Computed values

Compound & Space group & Case & Theory & Remark & Result \\
\hline
trimethylsilylated α-cristobalite SiO₂(101) (2.4 OSiMe3/nm², 2.4 OH/nm²) & - & C atom (in a molecule with no bond to the surface; bonded to 3 H and S) of intact adsorbed MeSO3H, θ = 0.61 nm⁻² & r2SCAN+rVV10 & one of several forms of this termination & r(C-H) 1.09 Å; r(C-S) 1.76 Å; height h above the top non-H atom of the adsorbate-free slab 0.1 Å \\
BP & F-43m & shear plane (111), shear direction [-1-12], remaining stresses zero & RPBE & the same calculation in r2SCAN missed its lab check & ideal shear strength (first maximum of the true stress) 36.1 GPa \\
H_i near the interface of In₀.₅Ga₀.₅P grown pseudomorphically on GaAs(001) & - & distance 5.3 Å into In₀.₅Ga₀.₅P from interface 1, bonding: 1 P at q = +1, 1 Ga at q = -1 & HSE & one site in one model; this method missed its lab check & one third of the trace of the 115In hyperfine tensor A, atom with the most spin, charge state 0 2668.2 MHz \\
Pt(111)/Pca2_1-Hf₀.₅Zr₀.₅O₂(111)/Pt(111) junction in short circuit & - & 6 cation planes thick, ordered alloy, fcc Pt strained to fit the film, abrupt single-domain model, polarization counted from cubic fluorite, with 1/2 N added for each outermost cation at its top interface, polarized away from the top interface, at the interface that the polarization points away from & r2SCAN+rVV10 & not checked against measurements; an electrode reconstructed & interlayer spacing between the last cation layer of the film and the first electrode layer 3.58 Å; intralayer buckling of the electrode's 1st layer 0.54 Å; areal charge density σ of the nearer electrode half from Bader analysis 1.62 e/nm²; avg. Bader charge, outermost film N -0.33 e; avg. Bader charge, outermost film O -1.22 e; maximum height of the film's N atoms above its outermost cation plane 1.91 Å \\